Calculated properties

Q: What does r2SCAN give for an In atom (neighbours O at 2.07, 2.09, 2.09, 2.17 and 2.42 Å; nearest metal Zn at 2.88 Å; 4.97 Å from the defect) at an O vacancy (charge +1; the missing O was bonded to 1 In and 3 Zn; nearest metals In at 1.8 Å, Zn at 1.9 Å, Zn at 2.2 Å, Zn at 2.6 Å and Zn at 3.3 Å) in amorphous In-Zn oxide (In:Zn = 1:1) (remark: a learned potential made the glass; it may ionize in a larger cell; this form is never the stable one in HSE06)?
A: The spin-up minus spin-down s-electron count in the atomic PAW sphere is 0.003 electrons, the p spin population ρp inside the atom's PAW sphere is 0.001 electrons and the local d spin magnetization in the PAW sphere is 0.001 electrons.

Task: estimate the PBE0-D3(BJ)/SMD//B3LYP-D4 result for the F⁻-assisted Si–O hydrolysis step in the aqueous etching of SiO2 (modeled by the SiF3-OSi(OH)3 cluster) (3 further explicit waters, etchant at 1 mol/L, associative path) (remark: this method missed its lab check; the change with temperature is unreliable).
Answer: lg(k/s⁻¹) per bond from Eyring theory at 80 °C and c(etchant) = 1 mol/L 2.5

Task: estimate the transition-state theory on rev-vdW-DF2//r²SCAN+rVV10 (no better than guessing on published processes) result for the initial uptake of dicarbonyl(methylcyclopentadienyl)(nitrosyl)molybdenum after the inhibitor aniline (100 Pa; a layer with a one-molecule gap in each cell wherever it stays) on bare W(110) versus amorphous Si3N4 with 4.3 NH2 and 4.3 NH per nm² (precursor at 10 Pa) (remark: this method missed its lab check on sticking probabilities; first steps on ideal surfaces, not a film's selectivity; one patch of a glass that a learned potential made; the slab has a lower form; this approach missed its lab check on selectivity; uptake on W(110) may be too high).
Answer: lg of the substrate-to-substrate uptake rate ratio, W(110) divided by Si3N4, T = 150 °C 12.9, lg of the substrate-to-substrate uptake rate ratio, W(110) divided by Si3N4, T = 250 °C 11.5 and lg of the substrate-to-substrate uptake rate ratio, W(110) divided by Si3N4, T = 350 °C 10.5

Q: What does transition-state theory with Eckart tunneling on PBE0-D3(BJ)//ωB97X-D3(BJ) (ωB97X-V for some structures) give for the gas-phase oxidative addition MoCp(CO)(NO) + H2 → MoH2Cp(CO)(NO) (remark: the same calculation in ωB97M-V missed its lab check on rates; needs a change of spin, so may be far slower; may be far slower at low pressure; the pair may be trapped as a complex; a path in another spin may be far faster)?
A: The log10 of the rate constant in cm³ molecule⁻¹ s⁻¹ (100 °C, quintet path, high-pressure limit) is -36.7, the log10 of the rate constant in cm³ molecule⁻¹ s⁻¹ (200 °C, quintet path, high-pressure limit) is -31.2, the log10 of the rate constant in cm³ molecule⁻¹ s⁻¹ (300 °C, quintet path, high-pressure limit) is -27.6 and the log10 of the rate constant in cm³ molecule⁻¹ s⁻¹ (400 °C, quintet path, high-pressure limit) is -25.0.

Q: What does HSE06 ΔSCF on r²SCAN+rVV10 geometries give for a surface As atom (bonded to 3 Ga, and to In of the adsorbate; 0.2 Å below the adsorbate-free surface's top heavy atom) beside reacted InMe3 (split into C2H6In (on As) and CH3 (on Ga)) on clean GaAs(110) slab (coverage 0.74 per nm²) (remark: its lab check passed, but had no case like this; other products may be lower)?
A: The XPS chemical shift of As 3d5/2 from the substrate component is 0.10 eV.

Q: What does rev-vdW-DF2 give for CH2C/Ru(0001)?
A: The minimum adsorbate–surface C–Ru distance is 2.01 Å, the length of the C–C bond in the adsorbed state is 1.41 Å and the C–H bond length in the adsorbate is 1.09 Å.

Task: estimate the RPBE//r²SCAN+rVV10 result for the reaction Si2H6(g) → Si2H5* + H* (dissociative adsorption) at the two atoms of one dimer (bare Ge and bare Ge) on clean Ge(001)-2×1, strained by −3.0% in its plane (2.41 nm² cell) (remark: not checked against measurements).
Answer: pre-reaction adsorption energy, negative when bound 0.47 eV and reaction energy with the separated reactants as the zero of energy, to the product -0.64 eV

Q: What does r2SCAN give for oxygen vacancy (V_O) close to the interface between amorphous Al2O3 and amorphous InGa3Zn2O8 (0.4 Å into the amorphous Al2O3 from interface 2, total charge +1, reaction: H in the O vacancy → the vacancy + H on a nearby anion) (remark: one path at one site in one model; the products have a lower arrangement; not checked against measurements)?
A: The reverse barrier is 0.28 eV and the reaction energy, ΔE is 1.49 eV.

Task: estimate the r²SCAN+rVV10 result for Sn(NMe2)4 adsorbed on bare NiSi(010), in the setting Pnma, whose b is the shortest axis (coverage 0.44 per nm², intact) (remark: the thin slab distorts; the surface is metastable, as it has a lower form; at best metastable, as a reacted form is lower in r2SCAN+rVV10).
Answer: Q_Bader(adsorbate), net -0.28 e and work function shift upon adsorption -0.39 eV

Task: estimate the one-shot HSE06 on r²SCAN+rVV10 orbitals and geometries result for a free-standing (001) slab of antipolar orthorhombic (Pbca) ZrO2 with 6 cation layers (indexed on a 10.1 × 5.3 × 5.1 Å cell, with 5 H2O taken up on each face per 53 Å² cell) (remark: the same calculation in r2SCAN+rVV10 missed its lab check).
Answer: surface formation energy (mean of both faces, relative to the crystal and free H2O at 0 K) -0.24 J m⁻² and mean H2O uptake energy per molecule, relative to the adsorbate-free film (negative if downhill) -1.265 eV

Q: What does PBE0-D3(BJ) give for the gas-phase reaction Zr(NMe2)3(NEtMe) → Zr(NHMe)(NMe2)3 + C2H4 (remark: not checked against measurements)?
A: The Δ‡H at 298 K (one step) is 266.7 kJ mol⁻¹ and the ΔS^‡ for one step at 298 K, 1 bar is -1 J/(mol K).

Q: What does rev-vdW-DF2//r²SCAN+rVV10 give for the reaction H* + H* → H2(g) (recombinative desorption; both atoms leave one Si atom) with both atoms from the first of two neighbouring top atoms that aren't dimerised (SiH-H and SiH-H) on H-covered Si(001)-2×1, strained by +1.5% in its plane (2.44 nm² cell) (remark: r2SCAN+rVV10 missed its lab check on barriers; includes a rearrangement after desorption)?
A: The overall energy barrier including desorption (largest rise from any state to a later one) is 1.86 eV.

Q: What does HSE06-D3(BJ) on r²SCAN+rVV10 geometries give for a bilayer of PtSSe (S-Pt-Se from the bottom) on H-MoTe2 in AbA CaB stacking (sites lettered from the bottom, anions in capitals, strained to a common lattice) (remark: not checked against measurements; sensitive to the layer spacing, which this method didn't relax)?
A: The energy with respect to AbA BcA stacking is 38.57 meV per unit cell.

Task: estimate the DD-PBE0 on HSE06 geometries result for substitutional As on the O site (As_O) in monoclinic gallium oxide (charge +2, spin 1/2, on the O site with 3 Ga at a mean 1.91 Å, about C1 symmetry, nucleus: O with 3 Ga at 1.84 to 1.98 Å, 2.96 Å from the atom with the most spin) (remark: this charge is never the stable one).
Answer: isotropic ¹⁷O HFCC -39.7 MHz, b(¹⁷O) in A∥ = a + 2b -9.96 MHz, ¹⁷O nuclear quadrupole coupling e²Qq/h 5.57 MHz and Voronoi atomic spin population ρ 0.066 electrons

Task: estimate the optB88-vdW//rev-vdW-DF2 result for CH3CHCH2* formation via H* + Pt(CH2CHCH2)* → CH3CHCH2* + Pt* on silicon-terminated PtSi(011) (axis convention b < a < c) (remark: the same calculation in rev-vdW-DF2 missed its lab check; the saddle is mainly another motion than the bond's breaking).
Answer: Ea relative to separately adsorbed reactants 1.47 eV

Q: What does PBE0-D3(BJ)//ωB97X-D3(BJ) give for gaseous HCHO (name: formaldehyde)?
A: The ionization energy without geometry relaxation is 10.76 eV and the adiabatic IE is 10.67 eV.

Task: estimate the rev-vdW-DF2 result for CH3O/Mo(110) (remark: this method missed its lab check).
Answer: formation energy w.r.t. CH4(g) + H2O(g) + H2(g) -0.54 eV

Q: What does rev-vdW-DF2 give for free-standing 2H-WS2 monolayer with an adsorbed Se atom?
A: The lowest-energy charge state for a mid-gap Fermi level is 0.00 e.

Q: What does PBEsol on rescaled r²SCAN geometries give for an unsupported (111) film with a thickness of 1.86 nm, made of copper (Cu) [Fm-3m] (9 atomic layers, with 9 N atoms/nm² adsorbed in an ordered layer on the top face, 300 K, current along [1-21]) (remark: not checked against measurements)?
A: The width-normalised ballistic conductance for a chemical potential shift of -0.2 eV is 21.8 G₀/nm, the width-normalised ballistic conductance for a chemical potential shift of -0.1 eV is 21.7 G₀/nm, the width-normalised ballistic conductance for a chemical potential shift of +0.1 eV is 20.9 G₀/nm and the width-normalised ballistic conductance for a chemical potential shift of +0.2 eV is 20.4 G₀/nm.

Q: What does r2SCAN give for substitutional Pd on the Zn site (Pd_Zn) in wurtzite zinc oxide [P6_3mc] (net spin 2 μB at charge +2 and 3 μB at charge +1) (remark: a lower electronic state was found; one charge would lose its carrier to a band; such values missed their lab check)?
A: The lattice relaxation energy in charge state +1, starting from the relaxed structure of charge state +2 is 1.41 eV.

Task: estimate the rev-vdW-DF2 result for IrCl(CO)3* + Al* → Ir(CO)3* + AlCl* on the Al/Ir-terminated IrAl(110) surface (remark: this method missed its lab check; only an estimate, as no saddle converged).
Answer: Ea relative to separately adsorbed reactants 0.05 eV

Q: What does LAK on r²SCAN geometries give for an O atom (of a hydroxyl; neighbours Zn at 2.02 Å (which has 4 O), Zn at 2.04 Å (4 O), Zn at 2.20 Å (5 O); H at 0.972 Å; 0.97 Å from the defect) at interstitial H (charge +1; as a hydroxyl; nearest metals Zn at 2.4 Å, Zn at 2.4 Å, Zn at 2.6 Å, Zn at 2.7 Å and Zn at 2.7 Å) in amorphous In-Zn oxide (In:Zn = 1:5) (remark: such values missed their lab check; a learned potential made the glass)?
A: The ¹⁷O quadrupolar coupling constant C_Q is -6.70 MHz and the asymmetry parameter η of the electric field gradient tensor is 0.44.

Q: What does r²SCAN-D4/SMD//B3LYP-D4 with no outer waters give for the aqueous conversion of [Cd(C2H3O2)(H2O)6]⁺ (pentagonal bipyramidal, singlet, ligand bound by 1 carboxyl O) to [Cd(C2H3O2)(H2O)5]⁺ (octahedral, singlet, ligand bound by 1 carboxyl O) (balanced by liquid water; ligand, in any protonation state: acetate) (remark: not checked against measurements)?
A: The change in standard Gibbs free energy at 25 °C is -10.5 kJ mol⁻¹.

Task: estimate the ωB97M-V//PBE0-D3(BJ) result for the gas-phase reaction TaPhF4 → TaF4 + Ph (remark: not checked against measurements).
Answer: reaction enthalpy for bond cleavage at 298 K 333.6 kJ mol⁻¹, G(products) − G(reactants) at 298 K and 1 bar 278 kJ mol⁻¹, G(products) − G(reactants) at 500 K and 1 bar 238 kJ mol⁻¹ and G(products) − G(reactants) at 700 K and 1 bar 199 kJ mol⁻¹